Simulation summary

compound  case  theory  remark  intrinsic switching field from the maximum slope of the energy path, forward [MV/cm]  theoretical intrinsic coercivity from the steepest slope of the polarization-reversal path, backward [MV/cm]
ZrO2:Ga (Pca2₁, 6.25% cation-site substitution, 1.56% of O sites vacant for charge balance)  (111) epitaxial film, biaxial strain of +1%, alloy modelled by one Zr30Ga2O63 SQS, spatially uniform switching where the spacer layers turn polar and the polar layers turn into spacers  r²SCAN+rVV10  this method missed its lab check; real films switch at far lower fields  4.6  2.4
wurtzite AlN with Ca on 8.33% of the cation sites and Zr on 8.33% of the cation sites  (0001) film at 0% biaxial strain, one quasi-random Al40Ca4Zr4N48 cell, uniform polarization reversal through the layered hexagonal structure  r²SCAN+rVV10  this method missed its lab check; real films switch at far lower fields  31.0  29.9
Al-substituted wurtzite Zn0.67Mg0.33O (cation-site fraction 8.33%) with compensating cation vacancies (cation-site fraction 4.17%)  fully relaxed, one Zn26Mg16Al4O48 SQS, uniform switching through the layered hexagonal (P6_3/mmc) structure  LDA  the same calculation in r2SCAN+rVV10 missed its lab check; real films switch at far lower fields  6.2  6.7
Hf0.25Zr0.75O2:Sc (Pca2₁, 12.5% cation-site substitution, 3.12% of O sites vacant for charge balance)  unstressed, one Zr21Hf7Sc4O62 SQS, uniform polarization inversion, polar → tetragonal → reversed polar  LDA  the same calculation in r2SCAN+rVV10 missed its lab check; probably an upper bound; real films switch at far lower fields  8.4  7.4
HfO2:Sc (Pca2₁, 12.5% cation-site substitution, 3.12% of O sites vacant for charge balance)  (111) thin film, in-plane biaxial strain +2%, one Hf28Sc4O62 quasirandom supercell, homogeneous ferroelectric switching with the path passing through the tetragonal polymorph  PBEsol  the same calculation in r2SCAN+rVV10 missed its lab check; the tetragonal structure is distorted; real films switch at far lower fields  13.2  19.1
polar orthorhombic (Pca21) Hf0.5Zr0.5O2 with Sn on 6.25% of the cation sites  (001) film at +2% biaxial strain, one quasi-random Hf15Zr15Sn2O64 cell, uniform polarization reversal with oxygen crossing the cation planes, through Pbcm  LDA  the same calculation in r2SCAN+rVV10 missed its lab check; real films switch at far lower fields  14.9  15.0
ZrO2:Er (Pca2₁, 6.25% cation-site substitution, 1.56% of O sites vacant for charge balance)  (001) thin film, in-plane biaxial strain 0%, one Zr30Er2O63 quasirandom supercell, homogeneous ferroelectric switching with the path passing through the tetragonal polymorph  PBEsol  the same calculation in r2SCAN+rVV10 missed its lab check; real films switch at far lower fields  7.7  6.0
polar orthorhombic (Pca21) HfO2 with Ce on 12.5% of the cation sites  film orientation (111), biaxial strain -2%, one Hf28Ce4O64 SQS, switching path: uniform, via Pbcm, oxygen through the cation planes  PBEsol  the same calculation in r2SCAN+rVV10 missed its lab check; real films switch at far lower fields  18.0  15.8
ZrO2:Zn (Pca2₁, 3.12% cation-site substitution, 1.56% of O sites vacant for charge balance)  (001) epitaxial film, biaxial strain of -2%, alloy modelled by one Zr31ZnO63 SQS, spatially uniform switching where the spacer layers turn polar and the polar layers turn into spacers  PBEsol  the same calculation in r2SCAN+rVV10 missed its lab check; real films switch at far lower fields  9.0  6.9
HfO2:La (Pca2₁, 6.25% cation-site substitution, 1.56% of O sites vacant for charge balance)  (111) epitaxial film, biaxial strain of -2%, alloy modelled by one Hf30La2O63 SQS, spatially uniform switching where the spacer layers turn polar and the polar layers turn into spacers  r²SCAN  the same calculation in r2SCAN+rVV10 missed its lab check; real films switch at far lower fields  8.6  9.2
Mg-doped polar orthorhombic (Pca2_1) Hf0.5Zr0.5O2 with Mg on 3.12% of cation sites, compensating vacancies on 1.56% and uncompensated vacancies on 1.56% of the O sites  at zero stress, one Zr16Hf15MgO62 SQS realization, spatially uniform switching, roles of polar and spacer layers exchanged  r²SCAN+rVV10  this method missed its lab check; real films switch at far lower fields  10.7  9.0
wurtzite AlN alloyed with Ca and Ti at 8.33% and 8.33% of the cation sites, respectively  Al40Ca4Ti4N48 SQS (one configuration), (0001) film strained biaxially by -3%, homogeneous +P to -P or reverse switching through the layered hexagonal structure  PBEsol  the same calculation in r2SCAN+rVV10 missed its lab check; real films switch at far lower fields  43.4  41.5
Hf0.75Zr0.25O2:Sr (Pca2₁, 3.12% cation-site substitution, 1.56% of O sites vacant for charge balance)  at zero stress, one Hf23Zr8SrO63 SQS realization, spatially uniform switching, roles of polar and spacer layers exchanged  PBEsol  the same calculation in r2SCAN+rVV10 missed its lab check; another path to the same state is lower; real films switch at far lower fields  16.1  14.4
Hf0.5Zr0.5O2:Y (Pca2₁, 12.5% cation-site substitution, 3.12% of O sites vacant for charge balance)  film orientation (001), biaxial strain -2%, one Hf14Zr14Y4O62 SQS, switching path: uniform, via Pbcm, oxygen through the cation planes  PBEsol  the same calculation in r2SCAN+rVV10 missed its lab check; real films switch at far lower fields  22.5  26.7
wurtzite GaN alloyed with Mg and Ti at 8.33% and 8.33% of the cation sites, respectively  Ga40Mg4Ti4N48 SQS (one configuration), (0001) film strained biaxially by +2%, homogeneous +P to -P or reverse switching through the layered hexagonal structure  r²SCAN  the same calculation in r2SCAN+rVV10 missed its lab check; real films switch at far lower fields  28.8  27.8
polar orthorhombic (Pca21) Hf0.5Zr0.5O2 with Er on 6.25% of the cation sites and compensating vacancies on 1.56% of the O sites  (001) film at +2% biaxial strain, one quasi-random Hf15Zr15Er2O63 cell, uniform polarization reversal with the polar and spacer layers swapping roles  PBEsol  the same calculation in r2SCAN+rVV10 missed its lab check; probably an upper bound; real films switch at far lower fields  24.1  20.6